Computed values

| compound | symmetry | theory | remark | theoretical E_gap [eV] |
|---|---|---|---|---|
| trigonal Li2Sr4Ca7Si4S14 | P-3m1 | r²SCAN+rVV10 | - | 1.0 |
| NaHoF4 | P-1 | r²SCAN0 | 4f levels left out | 10.5 |
| orthorhombic Si2SbAs3 | Pbam | r²SCAN+rVV10 | - | 1.0 |
| monoclinic CdZnInSbTe2 | Cc | hybrid DFT (HSE06) | - | 1.3 |
| orthorhombic RuOsAl4 | F222 | hybrid DFT (HSE06) | - | 0.9 |
| Ca2Ru2O7 | P21 | DFT (r2SCAN) | - | 0.7 |
| monoclinic Be3Ge2O7 | P2_1 | DFT (r2SCAN) | - | 4.5 |
| tetragonal Sr2SiSb4 | I-42d | hybrid DFT (HSE06) | - | 0.1 |
| orthorhombic Sr3MnV2O8 | Pmc2_1 | DFT (r2SCAN) | - | 0.0 |
| SF4 | Fdd2 | hybrid DFT (HSE06) | - | 6.4 |
| triclinic Hg11ZnS12 | P1 | DFT (r2SCAN) | - | 1.8 |
| hexagonal lithium borocarbide | P6_3/mmc | DFT (r2SCAN) | - | 1.1 |